Calculated properties

* ZnSrBa₂ [#123], neutral Sr-on-Ba antisite defect (SrBa), 32-atom cell, from the pure elements: r2SCAN+SOC (remark: doubtful: it includes the strain energy of another functional's geometry) E_form 0.05 eV
* CuMgSi [#157], neutral Mg-on-Si antisite defect (MgSi) (next to 3 Cu and 6 Mg), 27-atom cell, from the pure elements: PBEsol E_form 0.95 eV
* BiTlNaCs [#160], neutral vacancy on the Na sublattice (VNa), 32-atom cell, from the pure elements: PBEsol E_form 1.04 eV
* Zn₄Hg₂SeTe₅ [#156], neutral Zn-on-Hg antisite defect (ZnHg) (next to 3 Se and 1 Te), 48-atom cell, from the pure elements: AM05 (remark: doubtful: it includes the strain energy of another functional's geometry) E_form -0.31 eV
* Au5Ag4In3 [Cm], neutral Au-on-Ag antisite (next to 3 Ag, 6 Au and 3 In), 36-atom cell, from the pure elements: r2SCAN+SOC (remark: doubtful: it includes the strain energy of another functional's geometry) E_form -0.03 eV
* Pd₆Ge₂S [#157], neutral vacancy on the Ge sublattice (VGe), 27-atom cell, from the pure elements: HSE06 (remark: doubtful: it includes the strain energy of another functional's geometry) E_form 1.60 eV
* AlMg₃Ba₂ [#166], neutral Ba-on-Mg antisite defect (BaMg), 24-atom cell, from the pure elements: SCAN+rVV10 (remark: doubtful: it includes the strain energy of another functional's geometry) E_form 0.59 eV
* SnPb₇Se₈ [#2], neutral vacancy on the Se sublattice (VSe) (site 3 of 4), 32-atom cell, from the pure elements: r2SCAN+rVV10+SOC (remark: doubtful: it includes the strain energy of another functional's geometry) E_form 2.29 eV
* Rh₆WMg [#123], neutral C at an interstitial site (Cᵢ), 32-atom cell, from the pure elements: HSE06 (remark: doubtful: it includes the strain energy of another functional's geometry) E_form -0.54 eV
* AlPt₉Ta₂ [#123], neutral vacancy on the Pt sublattice (VPt) (site 2 of 4), 24-atom cell, from the pure elements: r2SCAN E_form 1.71 eV
* AlGa₅As₃Sb₃ [#8], neutral vacancy on the Ga sublattice (VGa) (site 4 of 5), 36-atom cell, from the pure elements: PET-MAD-S 1.6+D3(BJ) (machine-learned potential) E_form 2.82 eV
* ZnMn₃F₈ [#21], neutral vacancy on the F sublattice (VF) (site 2 of 3), 36-atom cell, from the pure elements: r2SCAN+rVV10 (remark: not the ground state) E_form 5.75 eV